Simulation summary

formula, symmetry, method, result
triclinic Ca₂TiF₆, "P-1, no. 2", r2SCAN meta-GGA, theoretical density 3.42 g/cm^3; decomposition energy ΔEd (compound minus competing phases) 50 meV atom⁻¹; cohesive energy per atom 5.44 eV per atom
GeTaS4, I-42m, r2SCAN+rVV10, total magnetic moment per atom 0.00 μB per atom